α-cristobalite SiO2 (101) with silanol number αOH = 4.9 nm⁻² (single silanols), O atom (in C3H10NOSi; bonded to H and Si; accepting an H bond from O, donating an H bond to O) of the adsorbed product of the step O-SiMe2(NMe2)* + H2O → O-SiMe(NMe2)(OH)* + CH4 (earlier: SiMe2(NMe2)2 binds at O-H and loses NMe2 as HNMe2), coverage = 0.61/nm2 | PBEsol ΔSCF on r²SCAN+rVV10 geometries (remark: its lab check passed, but had no case like this; the product may have lower forms) | EB(O 1s) (adsorbate-free surface E_vac = 0, calibrated to one experimental line) 538.16 eV | XPS chemical shift of O 1s from the substrate component 0.22 eV